DFT results

DFT-LDA run on TaZrAs2 in P-6m2, hexagonal (remark: doubtful: it includes the strain energy of another functional's geometry) finished: formation energy = -0.8 eV/atom
N12 run on B3GaN4 in P3m1, trigonal finished: formation energy = -0.7 eV/atom
r2SCAN meta-GGA run on Ru2C in Pnnm, orthorhombic finished: formation energy = 0.3 eV/atom
rSCAN run on HfCu3 in Pm-3m finished: formation energy = 0.1 eV/atom